Computed values

We ran r2SCAN (VASP, on a learned potential's structure) on Si hopping along Si⁰-Si¹⁺-O at a Si(110)/SiO2 interface, model A (entry 9: Si-Si 2.43 Å, Si-O-Si 135°) and found that its site energy difference (final site minus initial site) is -0.680 eV. We ran r2SCAN (our DFT code, on a learned potential's structure, transmission mesh ang: 130) on a Σ11(113) GB in copper with a monovacancy at the compressed site in a 2-fold simulation cell and found that its RA product is 0.215 fΩ m². We ran r²SCAN on a Σ11(332) grain boundary in molybdenum with carbon replacing the host atom at the small-volume site and found that its excess volume is 0.447 angstrom and its RA product is 0.792 fΩ m². When silicon contacted by amorphous Ti0.33Si0.67 (sample 4) with Ga in place of Si at site 2 of plane 2 (4 neighboring Si atoms) is calculated with HSE06 (VASP, unrelaxed, k points: 2), the segregation energy relative to the bulk is -0.62 eV and the electron barrier height shift is 0.634 eV. We ran r2SCAN (our DFT code, on a learned potential's structure) on a (10-11) grain boundary in ruthenium where O occupies void 1, C replaces the host atom at the spacious site and S replaces the one at the compressed site and found that its RA product is 1.712 fΩ m². When C hopping along Si⁰-Si³⁺-O at a Si(110)/SiO2 interface, model G (entry 17: Si-Si 2.33 Å, Si-O-Si 136°) is calculated with HSE06 (VASP, on relaxed structures, mesh: 1, relaxer: hse06), the E_form vs. the atom in crystalline Si is 0.17 eV. We ran r2SCAN (CP2K, on a learned potential's structure, f shell: True, mesh ang: 36, transmission mesh ang: 190) on a (21-30) GB in Ru (model 2) and found that its RA product is 1.050 fΩ m². We ran the mean of r2SCAN and BEEF-vdW on O/Mo(1 ML)/Au(111) and found that its O adsorption energy at 1/4 ML coverage is -4.73 eV, its differential O adsorption energy from 1/4 to 1/2 ML is -4.61 eV, its oxygen adsorption energy for the coverage step from 1/2 to 1 ML is -4.02 eV, its ΔΦ at 1/4 ML is -0.47 eV, its O–surface stretching frequency at 1/4 ML is 437 cm-1 and its surface–subsurface layer swap energy with adsorbed O is 1.5 eV/atom. When the titanium (0001) surface with adsorbed O from an O2 exposure of 48 × 10⁻⁶ Torr·s at 450 K is calculated with kinetic Monte Carlo on r2SCAN (VASP), the atomic oxygen coverage Θ is 0.58 ML. When Si-site Sn at the junction of amorphous Ti0.50(Si,Ge)0.50 with Si0.5Ge0.5 (sample no. 13, layer 3, site no. 1, local environment: 1 Ge, 3 Si) is calculated with r2SCAN (our DFT code, on VASP's structure, k points: 4, spin orbit: False), the segregation energy relative to the bulk is 0.12 eV and the electron barrier height shift is 0.06 eV. We ran CCSD(T) at the basis limit on COF2 leaving (H3C)3Si-OCF3 and found that its energy barrier is 1.613 eV and its reaction energy ΔE is -0.028 eV. When the Σ5(310) grain boundary of Ir doped interstitially with Si at site 1 is calculated with r²SCAN, the E_seg per defect is -1.09 eV and the excess volume is 0.790 angstrom.